{"formula": "ordered PbGe3.5Si0.5", "sg": "Imm2, orthorhombic", "xc": "PET-OMAD-S (machine-learned potential)", "elastic-constant Debye temperature TD [K]": 233.2}
{"formula": "SrCaCdGa", "sg": "F-43m", "xc": "DFT-PBEsol", "elastic-constant Debye temperature TD [K]": 228.9}
{"formula": "B2AsSb", "sg": "R3m", "xc": "DFT-PBEsol", "elastic-constant Debye temperature TD [K]": 545.6}
{"formula": "Ru2VZn", "sg": "P4/mmm, tetragonal", "xc": "DFT-PBEsol", "elastic-constant Debye temperature TD [K]": 428.0}
{"formula": "Bi3Ca2", "sg": "Immm, orthorhombic", "xc": "DFT-PBEsol", "elastic-constant Debye temperature TD [K]": 142.4}
{"formula": "Ag2Cl4Pb", "sg": "C2/m, monoclinic", "xc": "GFN1-xTB (tight binding)", "elastic-constant Debye temperature TD [K]": 138.7}
{"formula": "MgO6Sr5", "sg": "C2/m, monoclinic", "xc": "DFT-PBEsol", "elastic-constant Debye temperature TD [K]": 447.9}
{"formula": "Ir2NiTa", "sg": "P4/mmm, tetragonal", "xc": "DFT-HSE06", "elastic-constant Debye temperature TD [K]": 396.9}
{"formula": "AuTiZr", "sg": "I4mm, tetragonal", "xc": "DFT-HSE06", "elastic-constant Debye temperature TD [K]": 315.1}
{"formula": "AlN5Sc2Y2", "sg": "Immm, orthorhombic", "xc": "DFT-PBEsol", "elastic-constant Debye temperature TD [K]": 715.1}
{"formula": "Cl5Cs2STa", "sg": "I4mm, tetragonal", "xc": "DFT-PBEsol", "elastic-constant Debye temperature TD [K]": 128.8}
{"formula": "Li2InAsS4", "sg": "I-42m", "xc": "DFT-PBEsol", "elastic-constant Debye temperature TD [K]": 264.6}
{"formula": "CNTiW", "sg": "Pmn21, orthorhombic", "xc": "DFT-PBEsol", "elastic-constant Debye temperature TD [K]": 679.7}
{"formula": "ordered Cs0.5K0.5LiTe", "sg": "P-3m1, trigonal", "xc": "DFT-PBEsol", "elastic-constant Debye temperature TD [K]": 179.9}
{"formula": "AlB4N5", "sg": "I-4m2, tetragonal", "xc": "DFT-PBEsol", "elastic-constant Debye temperature TD [K]": 1527}
{"formula": "InSc2Al2N5", "sg": "Imm2", "xc": "DFT-PBEsol", "elastic-constant Debye temperature TD [K]": 548.9}
{"formula": "TaRuAl", "sg": "I4mm", "xc": "DFT-PBEsol", "elastic-constant Debye temperature TD [K]": 393.3}
{"formula": "Cu2S4SiSr", "sg": "I-42m, tetragonal", "xc": "DFT-HSE06", "elastic-constant Debye temperature TD [K]": 294.3}
{"formula": "AsBaPd", "sg": "P-6m2, hexagonal", "case": "at the lattice parameters of LiBaAs", "xc": "DFT-PBEsol", "elastic-constant Debye temperature TD [K]": 210.9}
{"formula": "ordered YTa0.5Nb0.5Se4", "sg": "C2, monoclinic", "xc": "DFT-PBEsol", "elastic-constant Debye temperature TD [K]": 244.9}
{"formula": "MgBeZn2S4", "sg": "P3m1", "xc": "DFT-PBEsol", "elastic-constant Debye temperature TD [K]": 382.5}
{"formula": "BeZn4Se4Te", "sg": "Imm2", "xc": "DFT-PBEsol", "elastic-constant Debye temperature TD [K]": 281.6}
{"formula": "C4V3Zr", "sg": "Pmm2, orthorhombic", "xc": "DFT-PBEsol", "elastic-constant Debye temperature TD [K]": 494.3}
{"formula": "Ag2S2SiTe2Zn", "sg": "Fmm2, orthorhombic", "xc": "MACE-MPA-0 (machine-learned potential)", "elastic-constant Debye temperature TD [K]": 172.7}